Calculated properties

We ran r²SCAN on monoclinic PbCd₃TeSSe₂ [Cm, No. 8] and found that its formation energy per atom is -0.6 eV atom⁻¹.
We ran LDA on orthorhombic In₃BAl₂Sb₆ [Pmm2, No. 25] (remark: doubtful: it includes the strain energy of another functional's geometry) and found that its formation energy per atom is 0.0 eV atom⁻¹.
When trigonal Cd₆Te₅Se [P31m, No. 157] is calculated with r²SCAN, the formation energy per atom is -0.6 eV atom⁻¹.
When NbMo2SiC4 [P3m1] is calculated with BLYP (remark: doubtful: it includes the strain energy of another functional's geometry), the formation energy per atom is 0.0 eV atom⁻¹.
When monoclinic CaAs₂ [P2₁/m, No. 11] is calculated with SCAN (remark: doubtful: it includes the strain energy of another functional's geometry), the formation energy per atom is -0.8 eV atom⁻¹.
When cubic Mg₂Rh₆C [Fm3̄m, No. 225] is calculated with HSE06, the formation energy per atom is -0.4 eV atom⁻¹.
When rhombohedral LuNiF₆ [R3̄, No. 148] is calculated with PBEsol, the formation energy per atom is -2.7 eV atom⁻¹.
When tetragonal DyRh₂PtB [P4/mmm, No. 123] is calculated with PET-OMat-S (machine-learned potential), the formation energy per atom is -0.9 eV atom⁻¹.